- ZnCr$_{2}$O$_{4}$ (I4$_{1}$/amd), +2.25% biaxial strain in the (001) plane: DFT (PBEsol) directional harmonic mean hole mass ⟨1/m$_{h}$*⟩⁻¹ 2.431 m₀, max. atomic spin moment m$_{s}$ 2.700 μB, E(ε) − E(0) 7.771 meV/atom, avg. in-plane stress (+ = tension) 5.619 GPa
- MgZnAsI (P3m1): PBE+D3(BJ) (remark: doubtful) directional harmonic mean hole mass ⟨1/m$_{h}$*⟩⁻¹ 0.114 m₀
- GaAlO$_{3}$ (Cm), +1.5% uniaxial strain along [001]: DFT (PBEsol) directional harmonic mean hole mass ⟨1/m$_{h}$*⟩⁻¹ 3.284 m₀, E(ε) − E(0) 1.577 meV/atom, stress along the uniaxial loading direction (positive for tension) 3.595 GPa
- Pb$_{2}$MgBr$_{6}$ (P$\bar{3}$m1): PW91 directional harmonic mean hole mass ⟨1/m$_{h}$*⟩⁻¹ 1.665 m₀
- Ba$_{3}$Ti$_{2}$SnO$_{9}$ (Cmm2): DFT (r2SCAN) (remark: doubtful) directional harmonic mean hole mass ⟨1/m$_{h}$*⟩⁻¹ 1.183 m₀
- Au$_{2}$BiSbS$_{4}$ (Cc): r2SCAN+rVV10 directional harmonic mean hole mass ⟨1/m$_{h}$*⟩⁻¹ 0.660 m₀
- Al$_{3}$P$_{2}$As (I$\bar{4}$m2): DFT (LDA) directional harmonic mean hole mass ⟨1/m$_{h}$*⟩⁻¹ 0.306 m₀, G$_{H}$ 44.87 GPa, Young's modulus (Voigt–Reuss–Hill average) 114.4 GPa, single-crystal elastic constant C11 153.9 GPa, single-crystal elastic constant C12 36.02 GPa
- Li4TaBiNb2O12 (R3), +1.5% uniaxial strain along [0001]: optB88-vdW directional harmonic mean hole mass ⟨1/m$_{h}$*⟩⁻¹ 2.242 m₀
- Sb$_{2}$Te$_{2}$ClI (P3m1): GLLB-SC directional harmonic mean hole mass ⟨1/m$_{h}$*⟩⁻¹ 0.673 m₀
- TiSiC$_{2}$ (P3m1), -2.4% uniaxial strain along [11-20], other dimensions held: DFT (PBEsol) (remark: doubtful) directional harmonic mean hole mass ⟨1/m$_{h}$*⟩⁻¹ 1.556 m₀
- Ga$_{2}$AlP$_{3}$ (Cc): DFT (PBEsol) directional harmonic mean hole mass ⟨1/m$_{h}$*⟩⁻¹ 0.319 m₀
- Mg$_{2}$SnGeO$_{6}$ (R3), +1% biaxial strain in the (11-20) plane: DFT (PBE) (remark: doubtful) directional harmonic mean hole mass ⟨1/m$_{h}$*⟩⁻¹ 2.019 m₀